Simulation summary

Within PET-OMAD-S (machine-learned potential), hexagonal ZnCsP (P-6m2, #187) is found to have a volume of 27.3 Å³ per atom.

rhombohedral Po3As2 (R-3m, #166) was studied in r2SCAN+D3(BJ), where its volume equals 29.7 Å³ per atom.